formula; symmetry; theory; 4d-projected local density of states at the Fermi level per eV per strontium atom; 4s-projected local density of states at the Fermi level per eV per gallium atom; 4p-projected local density of states at the Fermi level per eV per gallium atom; 5s-projected local density of states at the Fermi level per eV per tin atom; 5p-projected local density of states at the Fermi level per eV per tin atom
orthorhombic Ga2 Sn1 Sr1; Pnma, no. 62; r²SCAN; 0.23; 0.037; 0.20; 0.075; 0.18